{"formula": "AgCd2GaSe4", "sg": "I-42m", "xc": "r²SCAN+rVV10", "electron DOS mass mde [m₀]": 0.099, "effective density of states for electrons at room temperature [cm⁻³]": 7.8e+17, "energy distance from the lowest conduction band to the next [eV]": 2.06, "mh* [m₀]": 0.74, "hole DOS effective mass [m₀]": 0.97, "NV (300 K) [cm⁻³]": 2.4e+19}
{"formula": "Na₃PuBr₇", "sg": "Cm, No. 8", "xc": "r²SCAN+rVV10", "electron DOS mass mde [m₀]": 5.0, "effective density of states for electrons at room temperature [cm⁻³]": 2.8e+20, "E(next same-spin CB) − E(lowest CB) [eV]": 0.16, "spin splitting between the conduction band edges [eV]": 1.23, "mh* [m₀]": 2.8, "hole DOS effective mass [m₀]": 4.6}
{"formula": "Na3Tb2YTe6", "sg": "C2/m", "xc": "r²SCAN+rVV10", "electron DOS mass mde [m₀]": 1.2, "effective density of states for electrons at room temperature [cm⁻³]": 3.5e+19, "energy distance from the lowest conduction band to the next [eV]": 0.33, "mh* [m₀]": 0.52, "hole DOS effective mass [m₀]": 1.0, "NV (300 K) [cm⁻³]": 2.7e+19}
{"formula": "RbZnMoF₆", "sg": "Imma, No. 74", "xc": "r²SCAN+U", "electron DOS mass mde [m₀]": 0.34, "effective density of states for electrons at room temperature [cm⁻³]": 5e+18, "E(next same-spin CB) − E(lowest CB) [eV]": 0.38, "spin splitting between the conduction band edges [eV]": 0.15, "mh* [m₀]": 4.1, "hole DOS effective mass [m₀]": 4.9}
{"formula": "LaCuSnS3", "sg": "Cmcm", "xc": "r²SCAN", "electron DOS mass mde [m₀]": 1.9, "effective density of states for electrons at room temperature [cm⁻³]": 6.6e+19, "energy distance from the lowest conduction band to the next [eV]": 0.07, "mh* [m₀]": 1.1, "hole DOS effective mass [m₀]": 1.1, "NV (300 K) [cm⁻³]": 2.8e+19}
{"formula": "SrCaAuAs", "sg": "F-43m", "xc": "r²SCAN+rVV10", "electron DOS mass mde [m₀]": 1.2, "effective density of states for electrons at room temperature [cm⁻³]": 3.4e+19, "energy distance from the lowest conduction band to the next [eV]": 1.17, "mh* [m₀]": 0.17, "hole DOS effective mass [m₀]": 0.68, "NV (300 K) [cm⁻³]": 1.4e+19}
{"formula": "Na4HF3", "sg": "Pm-3m", "xc": "r²SCAN", "electron DOS mass mde [m₀]": 1.7, "effective density of states for electrons at room temperature [cm⁻³]": 5.6e+19, "energy distance from the lowest conduction band to the next [eV]": 2.55, "mh* [m₀]": 6.7, "hole DOS effective mass [m₀]": 12, "NV (300 K) [cm⁻³]": 1e+21}
{"formula": "Bi2O3", "sg": "P-3m1", "xc": "r²SCAN", "electron DOS mass mde [m₀]": 0.73, "effective density of states for electrons at room temperature [cm⁻³]": 1.6e+19, "energy distance from the lowest conduction band to the next [eV]": 3.03, "mh* [m₀]": 1.0, "hole DOS effective mass [m₀]": 2.7, "NV (300 K) [cm⁻³]": 1.1e+20}
{"formula": "anhydrite (CaSO₄)", "sg": "Cmcm, No. 63", "xc": "r²SCAN", "electron DOS mass mde [m₀]": 0.53, "effective density of states for electrons at room temperature [cm⁻³]": 9.6e+18, "energy distance from the lowest conduction band to the next [eV]": 1.08, "mh* [m₀]": 3.8, "hole DOS effective mass [m₀]": 5.7, "NV (300 K) [cm⁻³]": 3.4e+20}
{"formula": "LaNiPuO₆", "sg": "P3̄1c, No. 163", "xc": "r²SCAN+U", "electron DOS mass mde [m₀]": 20, "effective density of states for electrons at room temperature [cm⁻³]": 2.2e+21, "E(next same-spin CB) − E(lowest CB) [eV]": 0.02, "mh* [m₀]": 8.2, "hole DOS effective mass [m₀]": 13, "NV (300 K) [cm⁻³]": 1.2e+21}
{"formula": "Rb₂CrPu₃O₁₂", "sg": "C2/m, No. 12", "xc": "r²SCAN", "electron DOS mass mde [m₀]": 2.1, "effective density of states for electrons at room temperature [cm⁻³]": 7.8e+19, "E(next same-spin CB) − E(lowest CB) [eV]": 0.08, "spin splitting between the conduction band edges [eV]": 0.71, "mh* [m₀]": 4.0, "hole DOS effective mass [m₀]": 3.1}
{"formula": "LaBi₂IO₈", "sg": "Cmmm, No. 65", "xc": "r²SCAN", "electron DOS mass mde [m₀]": 1.0, "effective density of states for electrons at room temperature [cm⁻³]": 2.6e+19, "energy distance from the lowest conduction band to the next [eV]": 2.30, "mh* [m₀]": 0.96, "hole DOS effective mass [m₀]": 1.7, "NV (300 K) [cm⁻³]": 5.3e+19}
{"formula": "NaZnSbS₃", "sg": "P2₁/m, No. 11", "xc": "r²SCAN+rVV10", "electron DOS mass mde [m₀]": 0.65, "effective density of states for electrons at room temperature [cm⁻³]": 1.3e+19, "energy distance from the lowest conduction band to the next [eV]": 0.52, "mh* [m₀]": 1.3, "hole DOS effective mass [m₀]": 2.5, "NV (300 K) [cm⁻³]": 1e+20}
{"formula": "C₈H₈Br₂N₂O₃", "sg": "Cc, No. 9", "xc": "r²SCAN+rVV10", "electron DOS mass mde [m₀]": 12, "effective density of states for electrons at room temperature [cm⁻³]": 1.1e+21, "energy distance from the lowest conduction band to the next [eV]": 0.00, "mh* [m₀]": 8.5, "hole DOS effective mass [m₀]": 9.7, "NV (300 K) [cm⁻³]": 7.6e+20}
{"formula": "C₉H₁₂N₂O₆", "sg": "P1, No. 1", "xc": "r²SCAN+rVV10", "electron DOS mass mde [m₀]": 12, "effective density of states for electrons at room temperature [cm⁻³]": 9.9e+20, "energy distance from the lowest conduction band to the next [eV]": 0.07, "mh* [m₀]": 20, "hole DOS effective mass [m₀]": 9.1, "NV (300 K) [cm⁻³]": 6.9e+20}
{"formula": "LiMnHP₂O₇", "sg": "P1̄, No. 2", "xc": "r²SCAN+U", "electron DOS mass mde [m₀]": 0.56, "effective density of states for electrons at room temperature [cm⁻³]": 1e+19, "E(next same-spin CB) − E(lowest CB) [eV]": 0.61, "mh* [m₀]": 50, "hole DOS effective mass [m₀]": 17, "NV (300 K) [cm⁻³]": 1.7e+21}